| Compound | Symmetry | Case | Method | Remark | Result |
|---|---|---|---|---|---|
| polar orthorhombic (Pca21) Hf0.5Zr0.5O2 with S on 3.12% of the anion sites | - | fully relaxed, one Hf₁₆Zr₁₆O₆₂S₂ SQS, lowest unconstrained polarization switching pathway found for 32 f.u. | r2SCAN+rVV10 | not checked against measurements | ferroelectric switching barrier 38.0 meV per formula unit |
| trigonal Al₃Pt₂ | P3̄m1 | Al-site vacancy (VAl), Wyckoff position 1a of Al | RPBE + dilute-defect thermodynamics | not checked against measurements | effective E_f of the defect in stoichiometric material at low T 1.48 eV |
| monoclinic HfO2 | P21/c | As on O's site, on the O site with 3 Hf neighbours at a mean 2.08 Å, net spin 0 μB at charge +5 and 1 μB at charge +4, in a metastable form at charge +4 | HISS + one-dimensional multiphonon theory with HSE06 coupling | it has rearranged away from the named sites; one charge is never the lowest (negative U); other routes probably dominate; depends on where the coupling is taken; such values missed their lab check badly, and real capture can be far faster | σ_n (direct multiphonon, 300 K, q = +5) 3.6e-24 cm² |
| gas-phase reaction InH2(NHtBu) → InH2(NH2) + Me2C=CH2 | - | - | transition-state theory on PBE0-D3(BJ) | not checked against measurements | log10 of the high-pressure-limit unimolecular rate constant k∞ in s⁻¹ at 200 °C -16.1; log10 of the high-pressure-limit unimolecular rate constant k∞ in s⁻¹ at 300 °C -10.9; log10 of the high-pressure-limit unimolecular rate constant k∞ in s⁻¹ at 400 °C -7.2 |
| single Ru atom adsorbed on a pseudomorphic Zn bilayer on Cu(111) | - | - | r2SCAN+rVV10 | functionals disagree on its spin; the added element's arrangement is assumed | distance to the closest Zn atom at the transition state for the easiest surface hop 2.44 angstrom; adatom z coordinate at the saddle point of the easiest hop, with the clean surface's topmost atom at z = 0 1.71 angstrom; Bader partial charge at the lowest-barrier hop's transition state -0.12 e; adatom spin moment magnitude (Hirshfeld) at the lowest-barrier hopping saddle point 2.19 Bohr magnetons |
| gas-phase dissociative electron attachment e⁻ + GaMe(vinyl) → Ga(vinyl) + CH3⁻ | - | - | CCSD(T)//ωB97X-D3(BJ) | not checked against measurements | thermodynamic threshold (T = 0 K) 1.30 eV |
| rhombohedral Al₂O₃ | R3̄c | slip by 1/3[112̄0] on the (0001) plane, glide plane in the 0.48 Å interlayer gap | r2SCAN | not checked against measurements; the true top may lie between two points | γ_us (normal and lateral relaxation) 2540 mJ/m²; fractional slip displacement at the energy maximum, with lateral as well as normal relaxation 0.6 |
| amorphous InGaZnO4 of low density (5.24 g/cm³) | - | Zn atom (bonded to 3 O; to 4 O without the defect; 2.28 Å from the defect) at an O vacancy (charge +2; the missing O was bonded to 2 Ga and 1 Zn; nearest metals Ga at 2.2 Å, Zn at 2.3 Å, Ga at 2.6 Å, Zn at 3.0 Å and Ga at 3.3 Å) | LAK on r2SCAN geometries | such values missed their lab check; a learned potential made the glass; the structure isn't a minimum in HSE06; includes a lasting rearrangement of the glass | C_Q(⁶⁷Zn) 45.3 MHz |
| CH4 adsorbed on Al/Sc-terminated Al3Sc(111) | - | - | optB88-vdW//rev-vdW-DF2 | the same calculation in rev-vdW-DF2 missed its lab check | E_ads (negative if bound) -0.21 eV |
| t-phase (P42/nmc) ZrO₂ with Gd and Si dopants on 6.25% and 3.12% of the cation sites and compensating vacancies on 1.56% of the O sublattice | - | stress-free, Zr₂₉Gd₂SiO₆₃ SQS supercell, one configuration | PBEsol | not checked against measurements | average high-frequency dielectric constant ε_∞ 5.44 |
| atomic H adsorbed on Ni/Si-terminated NiSi(111) precovered with 1.3 (Cp) per nm² | - | 1.54 nm² cell | rev-vdW-DF2 | this method missed its lab check on clean surfaces | ΔE_form, H₂(g) reference -0.63 eV |
| orthorhombic BePd₃ | Cmcm | r2SCAN cell and atomic positions, with b > c > a | r2SCAN + spin-orbit coupling + Boltzmann transport with a constant mean free path | the same calculation in r2SCAN missed its lab check | single-band carrier concentration at 295 K from the absolute value of the mean R_H 3.71 ×10²² cm⁻³; μ_Hall/ℓ (T = 295 K, MFP ℓ in nm) 1.40 cm2/V·s |